Computed values

Q: What does LAK on r2SCAN geometries give for a Ga atom (bonded to 5 O; 3.15 Å from the defect) at an O vacancy with two H 3.6 and 3.9 Å away (charge +2; as one H on metal and a hydroxyl; the missing O was bonded to 1 In and 3 Zn; the metals nearest to the vacant site are Zn at 1.7 Å, Zn at 2.2 Å, Zn at 2.2 Å, In at 2.5 Å and Zn at 3.0 Å) in amorphous 2:1:3 indium-gallium-zinc oxide (remark: such values missed their lab check; a learned potential made the glass)?
A: The NQCC C_Q for Ga-71 is 7.6 MHz.